crystal & symmetry & theory & shortest distance from Se to its first shell of neighbours [Å] & longest distance from Se to its first shell of neighbours [Å] \\
\hline
monoclinic LuInSc$_{2}$Tl$_{4}$Se$_{8}$ & C2/m, monoclinic & r²SCAN & 2.749 & 2.809 \\
monoclinic Se & C2/c, monoclinic & rev-vdW-DF2 & 2.364 & 2.414 \\